| formula | case | functional | remark | mean Mo-H bond length between added atoms and the substrate [Å] |
|---|---|---|---|---|
| bcc Mo(211) with an ordered adlayer of one H atom per primitive surface cell | primitive surface cell | DFT (r2SCAN) | the layer's order was imposed | 1.88 |